compound, system, functional, result
elpasolite CrNaK2F6, -, DSH, theoretical widest gap near the Fermi level 12.04 eV; theoretical gap between filled and empty levels 12.04 eV; largest spin moment on one atom 2.637 μB
tetragonal MoSrO4, "vanadium-for-strontium substitution, sublattice concentration 1/8", HSE, theoretical widest gap near the Fermi level 2.747 eV; theoretical gap between filled and empty levels 2.747 eV; net spin moment of the cell 3 μB